Simulation summary

Cu1 F6 Pb1 (#148) by DFT-HSE06 => net magnetization 0.12 μB per atom
Ge2 Np1 Pd2 (#139) by DFT-r2SCAN => net magnetization 0.83 μB per atom
Cr1 N2 W1 (#160), (112̄0) surface, 4.3 Å thick by HISS (remark: not the ground state) => net magnetization 0.83 μB per atom
Mg2MnNi3 (P63/mmc), (10-10) surface, 8.4 Å film by DFT-PBEsol => net magnetization 0.66 μB per atom
cobalt(II) fluorosulfate (#147), two-dimensional structure, 1 monolayer by HISS => net magnetization 0.27 μB per atom
CrBr2 (P42/mnm), (001) surface, 5.6 Å film by r2SCAN+rVV10 => net magnetization 1.33 μB per atom
Co1 Ni3 Pd1 (#8), (010) surface, 5.1 Å thick by DFT-PBEsol => net magnetization 0.88 μB per atom
Cr2 Pt8 V1 (#71) by r2SCAN+rVV10 => net magnetization 0.50 μB per atom
Cu1 Hg1 O2 (#12), (010) surface, 7.5 Å thick by DFT-r2SCAN => net magnetization 0.05 μB per atom
Cu1 Fe1 O1 (#129) by rVV10+SOC (remark: not the ground state) => net magnetization 1.13 μB per atom
Cu3 Ni2 Pt1 (#166), (0001) surface, 6.3 Å thick by DFT-PBEsol (remark: doubtful) => net magnetization 0.23 μB per atom
Ru2Ir2Co (R3m), (11-20) surface, 8.0 Å film by DFT-PBEsol => net magnetization 0.31 μB per atom
Mg2LaPrPt2In6 (Pmm2) by PBEsol+SOC => net magnetization 0.20 μB per atom
TiTa2Te4 (C2/m), (110) surface, 3.5 Å film by PBEsol+SOC => net magnetization 0.25 μB per atom
Ge1 Mn2 (#69) by DFT-HSE06 => net magnetization 2.67 μB per atom
Co6 Nb5 Ta2 (#166), (101̄1) surface, 4.2 Å thick by DFT-r2SCAN => net magnetization 0.52 μB per atom
Cu6 Mn1 Pt2 (#12), (100) surface, 21.0 Å thick by DFT-PBEsol (remark: not the ground state) => net magnetization 0.44 μB per atom
C2 Fe1 Sc2 (#12) by DFT-HSE06 => net magnetization 0.43 μB per atom
CoAg (P3m1), (11-20) surface, 5.4 Å film by DFT-HSE06 (remark: doubtful: the cells may be in different spin or electronic states, so their differences needn't come from the stated change) => net magnetization 1.02 μB per atom
Ir1 O6 Ru1 Sr1 (#149) by DFT-r2SCAN (remark: doubtful) => net magnetization 0.11 μB per atom
Co8 Ir1 (#139) by DFT-PBEsol => net magnetization 1.47 μB per atom
M-gadolinium orthoniobate, (110) surface, 4.8 Å thick by HSEsol => net magnetization 1.17 μB per atom
Co2 Mo1 Ni1 (#119), (100) surface, 3.5 Å thick by DFT-PBEsol => net magnetization 0.47 μB per atom
ScHfCoZn (P4mm), (110) surface, 4.5 Å film by DFT-r2SCAN => net magnetization 0.01 μB per atom